A Si dangling bond (backed by three Si, a centre of the Pb family) near the interface of SiO2 on Si(001) (0.9 Å into the Si from interface 1, total charge 0, reaction: Si-H + H2O → Si-OH + H2) was studied in HSE06 + transition-state theory with a kT/h prefactor (remark: one path at one site in one model; not checked against measurements), where its log10 of the ZPE-corrected reverse rate constant in s⁻¹ at 125 °C equals -12.1 and its log10 of the ZPE-corrected reverse rate constant in s⁻¹ at 400 °C equals -1.7.
a regular Si-O bond near the interface of SiO2 on 4H-SiC(11-20) (0.2 Å into the 4H-SiC from interface 1, total charge 0, reaction: Si-O + H2O → Si-OH + H-O) was studied in RPBE + transition-state theory with a kT/h prefactor (remark: one path at one site in one model; may include a change elsewhere in the stack; the products have a lower arrangement; not checked against measurements), where its log10 of the ZPE-corrected reverse rate constant in s⁻¹ at 125 °C equals -5.6 and its log10 of the ZPE-corrected reverse rate constant in s⁻¹ at 400 °C equals 2.2.
a •Si≡Si_2O centre near the interface of Si(001)/SiO2/Al:HfO2 (0.4 Å into the Si from interface 4, the lower (001) face of Si against SiO2, total charge 0, reaction: Si• + H2 → Si-H + H) was studied in r2SCAN+rVV10 + transition-state theory with a kT/h prefactor (remark: one path at one site in one model; the released atom ends up bonded, not free; an end point may not be fully relaxed; more than one step, with one saddle converged; the same calculation in HSE06 missed its lab check), where its log10 of the ZPE-corrected reverse rate constant in s⁻¹ at 125 °C equals 4.4 and its log10 of the ZPE-corrected reverse rate constant in s⁻¹ at 400 °C equals 8.1.
an O vacancy near the interface of amorphous Al2O3 on monolayer MoS2 (6.2 Å into the amorphous Al2O3 from interface 1, total charge 0, reaction: the O vacancy + H2 → 2 H on its cations) was studied in HSE06+D3(BJ) + transition-state theory with a kT/h prefactor (remark: one path at one site in one model; may include a change elsewhere in the stack; more than one step, with one saddle converged; not checked against measurements), where its log10 of the ZPE-corrected reverse rate constant in s⁻¹ at 125 °C equals -23.8 and its log10 of the ZPE-corrected reverse rate constant in s⁻¹ at 400 °C equals -8.5.
Within r2SCAN + transition-state theory with a kT/h prefactor, an N dangling bond (backed by two Si) near the interface of Si2N2O on Si(001) (0.9 Å into the amorphous Si2N2O from interface 1, total charge +1, reaction: N-H → bare N + H in a nearby bond) (remark: one path at one site in one model; not checked against measurements) is found to have a log10 of the ZPE-corrected reverse rate constant in s⁻¹ at 125 °C of 6.8 and a log10 of the ZPE-corrected reverse rate constant in s⁻¹ at 400 °C of 9.5.
A Si dangling bond (backed by three Si, a centre of the Pb family) near the interface of SiO2 on Si0.75Ge0.25(110) coherently strained to Si (0.9 Å into the Si0.75Ge0.25 from interface 1, total charge 0, reaction: Si• + NH3 → Si-NH2 + H) was studied in r2SCAN+rVV10 + transition-state theory with a kT/h prefactor (remark: one path at one site in one model; the bonds that change differ from those named; the released atom ends up bonded, not free; the products have a lower arrangement; not checked against measurements), where its log10 of the ZPE-corrected reverse rate constant in s⁻¹ at 125 °C equals 11.0 and its log10 of the ZPE-corrected reverse rate constant in s⁻¹ at 400 °C equals 12.0.